[LAK + defect scattering theory] zirconium disilicide in Cmcm, off-center substitutional N at the Si site, the 4c Si site whose nearest neighbor is Si at 2.60 Å (remark: not checked against measurements): residual resistivity in the dilute limit (averaged over directions) = 61.3 μΩ cm per at.%
[r2SCAN+rVV10//rev-vdW-DF2] cyclo[CH(O)CHCHCHCHCHCHCH]* + O* → cyclo[C(O)CHCHCHCHCHCHCH]* + OH* on Cu(111) (remark: the same calculation in rev-vdW-DF2 missed its lab check): activation barrier from the separately adsorbed reactants = 1.35 eV
[r2SCAN+rVV10] planar-constrained hexagonal h-AlN with 33.3% of the cations replaced by Dy, stress-free, one quasi-random Al32Dy16N48 cell: mean Bader charge of Al = 2.49 e, mean Bader charge of Dy = 1.87 e, mean Bader charge of N = -2.28 e
[PBE0-D3(BJ)//ωB97X-D3(BJ)] homogeneous gas-phase silylation step Al(C₂H₅)₃ + SiH₄ → Al(C₂H₅)₂(SiH₃) + C₂H₆ (remark: not checked against measurements): activation enthalpy at 298 K (from separated reactants, singlet path) = 90.2 kJ/mol